| Crystal | Space group | System | Method | Result | measured |
|---|---|---|---|---|---|
| SrCo₂Ga₉ intermetallic | P6/mmm, hexagonal | palladium dopant on a cobalt site, 1-in-4 replacement | HSE | mean density of states in a window of roughly ±0.4 eV centred on E_F 0.197 states/eV per atom | - |
| (101̄1)-oriented alpha-Ti surface | P6₃/mmc, hexagonal | 15.4-Å-thick slab | GGA-PBEsol | work function Φ 4.12 eV | Ti (P63/mmc): work function 4.16 eV (thermionic) |
| nickel gallium phosphide Ni₇GaP₂ | I4/mmm, tetragonal | (100) surface, 7.2-Å-thick slab | r²SCAN | work function Φ 4.69 eV | - |
| C54 Ge₂Ti | Fddd, orthorhombic | - | r²SCAN | mean density of states in a window of roughly ±0.2 eV centred on E_F 0.335 states/eV per atom | - |